Calculations on Au on Al's site in wurtzite AlN in P63mc (charge +1, spin 3/2, about C3v symmetry, nucleus: N with 4 Al at 1.89 to 1.93 Å, 3.07 Å from the atom with the most spin) with r²SCAN on HSE06 geometries (remark: in a test radical the isotropic part was over 25% off the all-electron value) yield an isotropic part of the nitrogen-14 hyperfine tensor of 1.63 MHz and a nitrogen-14 anisotropic hyperfine parameter (A∥ − a)/2 of 0.48 MHz.